tetragonal V2Rh3O10 in P42/mnm, double counting: following, bands: pbesol, kelvin: 600 by PBEsol+DMFT at 600 K (remark: with its metals' d counts shifted unequally) -> quasi-particle weight from dynamical mean-field theory 0.82